Calculated properties

CaAg (Cmcm) by r2SCAN → density of states N(E) averaged over approximately E_F ± 0.4 eV 0.527 states/eV per atom
InGa2Bi3 (P3m1), neutral lithium at an interstitial site, 24-atom cell by revPBE → density of states N(E) averaged over approximately E_F ± 0.4 eV 0.142 states/eV per atom
ordered Li9Si2.5Ge1.5 (P3m1) by PBE → density of states N(E) averaged over approximately E_F ± 0.4 eV 0.202 states/eV per atom, Li9Ge4–Li9Si4 mixing energy (P63/mmc endmembers as reference) 3.235 meV/atom
Be3Cu (C2/m), neutral beryllium vacancy (site 2 of 3), 24-atom cell by LDA → density of states N(E) averaged over approximately E_F ± 0.4 eV 0.179 states/eV per atom
ordered Hf1.5Zr0.5NbN3 (P3m1), substitutional phosphorus on the nitrogen site (site 2 of 6), 1 in 18 by PBEsol → density of states N(E) averaged over approximately E_F ± 0.4 eV 0.358 states/eV per atom
CuCdAsBr, neutral Cu vacancy in a sheet, 36-atom cell by r2SCAN → density of states N(E) averaged over approximately E_F ± 0.4 eV 0.227 states/eV per atom
MoReS3Se (P3m1), As substituting for Se, 1 in 4 by optB88-vdW (remark: doubtful: the cells may differ in a second way, such as a distortion that only some of them made, so their differences needn't come from the stated change) → density of states N(E) averaged over approximately E_F ± 0.4 eV 0.272 states/eV per atom
D03 TaW3 by PBE → density of states N(E) averaged over approximately E_F ± 0.4 eV 0.392 states/eV per atom
ordered TaSe1.5S0.5 (P3m1) by LDA → density of states N(E) averaged over approximately E_F ± 0.4 eV 0.475 states/eV per atom
Pd5CdAs (P4/mmm), neutral antisite cadmium on the arsenic sublattice, 28-atom cell by r2SCAN → density of states N(E) averaged over approximately E_F ± 0.4 eV 0.458 states/eV per atom
MgAg (P4/mmm), under +1.5% of biaxial strain in the (001) plane by PBE → density of states N(E) averaged over approximately E_F ± 0.4 eV 0.320 states/eV per atom
LiLaCdP2 (Pmmm), substitutional gallium on the cadmium site, 16.7% Ga by r2SCAN → density of states N(E) averaged over approximately E_F ± 0.4 eV 0.253 states/eV per atom
YCoGa5 (P4/mmm), Ni substituting for Co, 1 in 4 by PBEsol → density of states N(E) averaged over approximately E_F ± 0.4 eV 0.374 states/eV per atom
Ta2CuAl (Pmmm) by PBE → density of states N(E) averaged over approximately E_F ± 0.4 eV 0.541 states/eV per atom
MgCu4Sn (F-43m) by LAK → density of states N(E) averaged over approximately E_F ± 0.4 eV 0.174 states/eV per atom
Ti3Ni3Cd2Si (Amm2) by PBEsol → density of states N(E) averaged over approximately E_F ± 0.4 eV 0.770 states/eV per atom
HfZr2N3 (P2/m) by LDA → density of states N(E) averaged over approximately E_F ± 0.4 eV 0.319 states/eV per atom
Si2CGe (P3m1), neutral carbon vacancy (site 1 of 2), 32-atom cell by PBEsol → density of states N(E) averaged over approximately E_F ± 0.4 eV 0.173 states/eV per atom
Mg6CrZnO8 (P4/mmm), substitutional phosphorus on the oxygen site (next to 4 Mg and 2 Zn), 1 in 16 by PBE → density of states N(E) averaged over approximately E_F ± 0.4 eV 0.038 states/eV per atom, spin polarisation of the electronic states near the Fermi level 97.72 %, total spin moment m_s of the cell 7 Bohr magnetons, maximum spin magnetic moment on a single atom 3.252 Bohr magnetons
LiZnSb (Pmmn), under +0.5% of biaxial strain in the (100) plane by r2SCAN → density of states N(E) averaged over approximately E_F ± 0.4 eV 0.062 states/eV per atom
C15 HfZn2 (Fd-3m), substitutional copper on the zinc site, 6.25% Cu by LDA → density of states N(E) averaged over approximately E_F ± 0.4 eV 0.941 states/eV per atom
TiWAl6 (C2/m), Sn substituting for Al (next to 8 Al, 1 Ti and 3 W), 1 in 18 by BLYP → density of states N(E) averaged over approximately E_F ± 0.4 eV 0.330 states/eV per atom
Si4GeC3 (P-43m), neutral antisite silicon on the germanium sublattice, 32-atom cell by LDA → density of states N(E) averaged over approximately E_F ± 0.4 eV 0.091 states/eV per atom
TiSn3Se8 (C2/m) by LDA → density of states N(E) averaged over approximately E_F ± 0.4 eV 0.307 states/eV per atom